Compound & Space group & Functional & Result \\
\hline
tetragonal barium palladium bismuth arsenide Ba2Pd4BiAs3 & P-4m2 & r2SCAN & orbital-resolved DOS at E_F for Ba 5d (eV⁻¹ per Ba atom) 0.41; orbital-resolved DOS at E_F for Pd 4d (eV⁻¹ per Pd atom) 0.40; orbital-resolved DOS at E_F for Bi 6s (eV⁻¹ per Bi atom) 0.032; orbital-resolved DOS at E_F for Bi 6p (eV⁻¹ per Bi atom) 0.54; orbital-resolved DOS at E_F for As 4s (eV⁻¹ per As atom) 0.052; orbital-resolved DOS at E_F for As 4p (eV⁻¹ per As atom) 0.61 \\
trigonal Cs3LuSb2O6 & P-3m1 & r2SCAN & formation enthalpy -2.11 eV per atom \\